{"compound": "AlTi15O32", "space_group": "Fmmm, #69", "method": "r²SCAN+U", "formation energy [eV per atom]": -3.24}
{"compound": "Ba11Sb4Te5", "space_group": "Cc", "method": "r²SCAN+rVV10", "density [g/cm³]": 5.20, "energy above competing phases [meV/atom]": 59}
{"compound": "RbIr4GaAl2Ge", "space_group": "P4/nmm, #129", "method": "r²SCAN+rVV10", "formation energy [eV per atom]": -0.62}
{"compound": "BiCoO3", "space_group": "P21/m", "method": "r²SCAN+U", "density [g/cm³]": 8.47, "energy above competing phases [meV/atom]": 22}
{"compound": "CuCd2GaS4", "space_group": "P2, #3", "system": "start: HSE06", "method": "G0W0 from HSE06", "least direct gap by G0W0 from HSE06 [eV]": 1.31, "excess of the least direct gap over the band gap by G0W0 from HSE06 [eV]": 0.00}
{"compound": "Mg3Be4Te7", "space_group": "P3m1, #156", "method": "r²SCAN+rVV10", "formation energy [eV per atom]": -0.61}
{"compound": "ordered Hf0.5Zr0.5N", "space_group": "I4_1/amd, #141", "method": "DFT (r2SCAN)", "density [g/cm³]": 10.45, "energy above competing phases [meV/atom]": 57, "cohesive energy [eV/atom]": 7.32, "states at Fermi level [per eV per atom]": 0.31}
{"compound": "KAu3S2", "space_group": "P-3m1, #164", "method": "DFT (r2SCAN)", "formation energy [eV per atom]": -0.49}
{"compound": "AsO", "space_group": "P3m1, #156", "method": "DFT (r2SCAN)", "bulk modulus [GPa]": 4}
{"compound": "(111)-oriented PtAlSi surface", "space_group": "F-43m, #216", "system": "sites: 2", "method": "RPA, on RPBE's structures", "adsorption energy of CO in the RPA [eV]": -0.51}
{"compound": "TaNi5TeSe", "space_group": "Cmmm, #65", "method": "r²SCAN+rVV10", "formation energy [eV per atom]": -0.31}
{"compound": "Ir10Cu2Au18Be10Al5", "space_group": "I4/m, #87", "method": "DFT (r2SCAN)", "density [g/cm³]": 15.52, "energy above competing phases [meV/atom]": 10, "cohesive energy [eV/atom]": 4.80, "states at Fermi level [per eV per atom]": 0.18}
{"compound": "(001)-oriented Ca5Zn3Ge4O16 surface", "space_group": "P-1, #2", "method": "DFT (r2SCAN)", "surface energy [J/m²]": 1.18}
{"compound": "V2Mn7Rh2Ir8", "space_group": "Immm, #71", "method": "DFT (r2SCAN)", "formation energy [eV per atom]": -0.47}
{"compound": "(130)-oriented MoIr5Pt3 surface", "space_group": "Imm2, #44", "method": "DFT (r2SCAN)", "surface energy [J/m²]": 2.35}
{"compound": "CsNbTeO6", "space_group": "P4122", "system": "(100) surface", "method": "DFT (r2SCAN)", "remark": "may be polar", "surface energy [J/m²]": 1.24}